{"formula": "Mo-doped Σ5 (310)[001] symmetric tilt grain boundary in fcc Rh", "case": "1.09 solute atoms per nm²", "xc": "RPBE", "remark": "the same calculation in r2SCAN missed its lab check", "ΔE_seg of the lowest-energy segregation site vs. the most stable bulk Rh site (negative = favourable) [eV]": -0.19}